First-principles data

V4Co4SnSi3 (P-43m) | mBJ | effective mass of electrons: 0.48 m₀
intermetallic W<sub>2</sub>AuAl<sub>5</sub> (P4/mmm, #123) | WC | N(E) within ~0.4 eV of E<sub>F</sub>: 0.304 states/eV per atom
β-Y2Si2O7 (C2/m), (110) surface, 16.3 Å film | GGA-PBE | computed bandgap energy: 4.24 eV
(11-20) CGe<sub>3</sub> surface (P3m1, #156), d<sub>slab</sub> = 5.4 Å | DFT-LDA | workfunction: 4.55 eV
(110) half-Heusler MnNiSb surface (F-43m, #216), d<sub>slab</sub> = 10.4 Å | MACE-MPA-0 (machine-learned potential) | specific surface energy: 1.09 J m⁻²
(110) AsIn<sub>2</sub>P surface (I-42d, #122), d<sub>slab</sub> = 8.6 Å | optB88-vdW | EA: 4.09 eV
(11-20) Al<sub>2</sub>CS surface (R3m, #160), d<sub>slab</sub> = 5.1 Å | HSEsol (remark: doubtful: the step to a band edge, which was taken from another method's bands, may not hold here) | E<sub>vac</sub> − E<sub>VBM</sub>: 4.92 eV
Br<sub>2</sub>Cr<sub>2</sub>ISb (Pmm2, #25), two-dimensional crystal, layer number N = 1 | r²SCAN (remark: doubtful) | N(E) within ~0.2 eV of E<sub>F</sub>: 0.426 states/eV per atom
C<sub>2</sub>SiZr (R3m, #160) | r²SCAN | computed lowest direct bandgap: 1.305 eV
alpha-PtO2 (P-3m1), sheet, 1 layer | r2SCAN+D3(BJ) (remark: doubtful) | hole effective mass (harmonic mean over directions): 3.041 m₀
Sb, (10-11)-oriented slab, thickness ≈ 11 Å | GGA-PBEsol (remark: doubtful: a label or description may not fit the structure that was computed) | N(E) within ~0.2 eV of E<sub>F</sub>: 0.153 states/eV per atom
palladium nickel boride PdNiB (Pmn2<sub>1</sub>, #31), (100)-oriented surface, d<sub>slab</sub> = 7.7 Å | GGA-PBE | N(E) within ~0.2 eV of E<sub>F</sub>: 0.516 states/eV per atom
PbZnPF (P4/nmm) | GGA-PBEsol | formation enthalpy: -0.90 eV atom⁻¹
intermetallic AuInSn (C2/m, #12) | PET-OMAD-S (machine-learned potential) | cell volume per atom: 23.3 A^3/atom
orthorhombic CaCl2 (Pnnm), (001) surface, 8.2 Å film | optB88-vdW | computed lowest direct bandgap: 5.406 eV; vs expt.: bulk CaCl2 (Pnnm): band gap 10.5 eV (single crystal, XPS and quantum yield)
(11-20) wurtzite GaP surface, d<sub>slab</sub> = 7.8 Å | SevenNet-l3i5 (machine-learned potential) | specific surface energy: 0.63 J m⁻²; vs expt.: GaP (zinc-blende, F-43m): surface energy 1.9 J/m² ((110) face)